With PBEsol ΔSCF on r²SCAN+rVV10 geometries, we obtain for a surface Sr atom (bonded to 12 O; 1.8 Å below the surface's top heavy atom; one of 8 alike) of bare tetragonal SrTiO3(001), TiO2-ended (remark: its lab check passed, but had no case like this; the real surface's full reconstruction is left out; its calibration, in a metal, may not carry over) a core-level Sr 3d5/2 binding energy (from the vacuum level, calibrated to one measured line) of 137.67 eV.